Q: What does DFT (r2SCAN) give for zinc-blende aluminum monophosphide ((001) plane strained biaxially by +2.25%)?
A: The calculated smallest direct gap is 3.541 eV.
In experiments on unstrained AlP (zincblende, F-43m), the smallest direct gap is 3.63 eV (at zone centre, extrapolated to 0 K).